Computed values

Q: What does hybrid DFT (HSE06) give for K2AuBr5 (C2/m)?
A: The energy of formation is -1.1 eV/atom.

Q: What does DFT (PBEsol) give for the (001) surface of Nb3Al2C (P4132) (5.3 Å film)?
A: The work function is 3.9 eV.

Task: estimate the optPBE-vdW result for A15 V3Ge.
Answer: density of states within about 0.4 eV of the Fermi level 1.307 states/eV per atom

Task: estimate the DFT (LDA) result for the (100) surface of orthorhombic KAgF3 (potassium trifluoroargentate(II)) (Pnma) (t_film = 12.3 Å).
Answer: work function 6.6 eV

Task: estimate the DFT (PBEsol) result for the (110) surface of Ru (Fm-3m) (8.0 Å film).
Answer: density of states within about 0.2 eV of the Fermi level 1.201 states/eV per atom

Q: What does rev-vdW-DF2 give for a neutral vacancy on the selenium sublattice (site 2 of 5) in trigonal SnPt2SSe5 (P3m1) (36-atom host supercell)?
A: The calculated gap between filled and empty levels is 0.000 eV.

Task: estimate the DFT (r2SCAN) result for a neutral vacancy on the carbon sublattice in monoclinic Ti6C2NO3 (C2/m) (relative to the pure elements, supercell of 36 atoms).
Answer: defect formation energy 2.8 eV

Q: What does DFT (r2SCAN) give for Sn substituting for Ga (next to 3 Cu and 3 Ni) in Zr2Ni3CuGa2 (P3m1) (1 in 8)?
A: The lattice constant a is 4.121 Å, the lattice constant c is 8.038 Å, the mean distance from the doped site to its 6 nearest neighbours is 2.554 Å and the change in volume per atom is 1.354 %.